DFT results

With DFT-HSE06, we obtain for Ca2 Mo1 O8 Se1 in I-4 (remark: doubtful: it includes the strain energy of another functional's geometry) a mixing energy relative to CaMoO4 and CaSeO4 in the I41/a structure of -1.845 meV/atom.
With DFT-PBEsol, we obtain for Bi1 Br6 Cs1 Na2 in R3 (-2.4% biaxial strain in the (0001) plane) a static dielectric constant of 8.
Calculations on As1 Bi6 La3 Sb2 in C2/m with SOGGA11 (remark: doubtful: the cell isn't fully relaxed) yield a formation energy of -0.7 eV per atom.
With r²SCAN+SOC, we obtain for Ba2 Co1 Fe1 Mn2 P4 in C222 (at 9 GPa) an average volume per atom of 17 Å3/atom.